Simulation summary

According to r²SCAN+rVV10, the band of the bend of OH bonded to Si (mixed with the motion of the slab's own bonds; Si-O stretch of OH bonded to Si; 2 modes per cell) at the reacting site before the step O-HfCl3* + H2O2 → O-HfCl2(OOH)* + HCl (earlier: HfCl4 binds at O-H and loses Cl as HCl) on alpha-cristobalite SiO₂ (101) surface carrying 4.9 × 10¹⁴ single silanols/cm² (1.6 nm² cell) (remark: not checked against measurements; less sure, as it couples to atoms that were held) has an out-of-plane IR intensity per cell of 140 km/mol.
At the DD-PBE0 on HSE06 geometries level, a Be(Ga) center in β-Ga₂O₃ (charge 0, spin 1/2, on the Ga site with 4 O at a mean 1.84 Å, about Cs symmetry, nucleus: Ga with 4 O at 1.83 to 1.88 Å, 4.38 Å from the atom with the most spin) shows a C_Q(⁶⁹Ga) of 18.0 MHz and a spin density integrated over the atom's Voronoi cell of 0.000 electrons.
At the r²SCAN+rVV10 level, single Y atom on freestanding 1T-PtSe₂ monolayer with two Se vacancies at nearest sites on opposite faces (where it lands) (remark: this method missed its lab check) shows a distance of the atom from the monolayer mid-plane of 1.49 Å.
According to r²SCAN, S substituting for Cu at the coincidence interface of Al-terminated θ-CuAl₂(001) with N-terminated WC-type TaN(0001) (one solute atom per 1.08 nm², matched at 3:15 surface cells, rotated by 15°, TaN strained by 0.1% and -3.7%) (remark: this method missed its lab check; an idealized interface, with no sites tried inside the TaN; the conductor would break within itself first; the fracture surfaces are metastable) has a ΔW_sep per solute atom (Rice-Wang), solute on the CuAl₂ fracture surface, negative for embrittlement of -1.16 eV and a change in interfacial work of separation ΔW_sep per area, solute on the CuAl₂ side after fracture of -0.17 J/m².
According to r²SCAN, an O atom (bonded to 3 Ga at 1.81 to 1.99 Å) in amorphous In-Ga oxide (In:Ga = 1:2) (defect-free, quenched sample 6) (remark: such values missed their lab check; a learned potential made the glass) has a ¹⁷O quadrupolar coupling constant C_Q of 3.13 MHz and an asymmetry η_Q of the quadrupole coupling tensor of 0.41.
At the LAK with a full core hole on r²SCAN geometries level, the O atom (of those within 4 Å) whose 1s level changes most at an O vacancy (charge +2) in amorphous In-Zn oxide (In:Zn = 1:2) (remark: such values missed their lab check; a learned potential made the glass; some sites aren't minima in HSE06; some sites include a lasting rearrangement of the glass) shows a mean O K-edge absorption onset over 31 sites (cross-section threshold 0.25 Mb, 1 eV broadening, calibrated to the measured ZnO peak) of 531.37 eV, an O K-edge onset (σ = 0.25 Mb, 1 eV broadening, calibrated to expt. ZnO peak, min. of 31 sites) of 530.11 eV, an O K-edge onset (σ = 0.25 Mb, 1 eV broadening, calibrated to expt. ZnO peak, max. of 31 sites) of 532.06 eV, a 1σ spread in the O K-edge onset energy across 31 sites of 0.40 eV, a mean O K-edge onset energy of the 3 sites coordinated by 2 In and 1 Zn (at a cross section of 0.25 Mb, 1 eV broadening, aligned to the experimental ZnO peak) of 531.20 eV and a mean O K-edge onset energy of the 8 sites coordinated by 2 In and 2 Zn (at a cross section of 0.25 Mb, 1 eV broadening, aligned to the experimental ZnO peak) of 531.50 eV.
At the HSE level, Ge(Zr)–N(O) in monoclinic ZrO₂ in P2₁/c (charge 0, spin 1/2, on the O site with 3 Zr at a mean 2.09 Å, about C1 symmetry, nucleus: Ge with 5 O at 1.86 to 2.07 Å and 1 N at 1.93 Å, part of the defect, 1.93 Å from the atom with the most spin) (remark: this charge is never the stable one; the isotropic part lacks core polarization) shows a ⁷³Ge hyperfine principal value A_1 (ordered by increasing magnitude) of 23.5 MHz, a ⁷³Ge hyperfine principal value A_2 (ordered by magnitude) of 23.9 MHz and a principal component of A(⁷³Ge) with the largest absolute value of 25.2 MHz.
At the r²SCAN ΔSCF on r²SCAN+rVV10 geometries level, a surface Hf atom (bonded to 6 O, and to As of the adsorbate; 1.1 Å below the adsorbate-free surface's top heavy atom) beside intact adsorbed AsH3 on clean m-HfO₂(1̄11) (coverage 0.76 per nm²) (remark: its lab check passed, but had no case like this; its calibration, in a metal, may not carry over; less sure for a transition metal in a compound) shows a Hf 4f7/2 BE (vs. E_vac of the adsorbate-free surface, one-point calibration to experiment) of 21.76 eV.